Calculated properties

| Crystal | Symmetry | Functional | Enthalpy of formation [eV per atom] |
|---|---|---|---|
| orthorhombic Mn2 Re1 Ta4 W1 | Pmm2 | MACE-MPA-0 (machine-learned potential) | -0.26 |
| monoclinic Cd2 Mg1 S3 Te1 Zn1 | Pm | PET-MAD-S 1.6 (machine-learned potential) | -0.97 |
| orthorhombic In2 La3 | Immm | PET-OMat-S (machine-learned potential) | -0.43 |
| YNiSiN | P4/nmm | MACE-MPA-0 (machine-learned potential) | -1.14 |